* AgCd2AlTe4 (I-42m): WC calculated electronic band gap 0.77 eV